First-principles data

Compound & System & Method & Result \\
\hline
first intermediate of F⁻ attack on the Si-Ge bond of the SiGe cluster model Si(OH)3-Ge(SiH3)3 in aqueous solution & 3 further explicit waters, etchant at 1 mol/L, associative path; at this point: adduct & ωB97M-V/SMD//B3LYP-D4 & Si-Ge Wiberg bond order (bond to the leaving group) 0.80; intrinsic atomic orbital charge on the central Si 1.63 e; intrinsic atomic orbital charge on the leaving Ge -0.38 e; Si-F Wiberg bond order (new bond) 0.40 \\
first intermediate on the reaction path for Si–Ge cleavage by OH⁻(aq) in SiGe modeled as the Si(OH)3-Ge(GeH3)3 cluster & 3 further explicit waters, etchant at 1 mol/L, associative path; at this point: adduct & ωB97M-V/SMD//B3LYP-D4 & Si-Ge Wiberg bond order (bond to the leaving group) 0.57; intrinsic atomic orbital charge on the central Si 1.70 e; intrinsic atomic orbital charge on the leaving Ge -0.31 e \\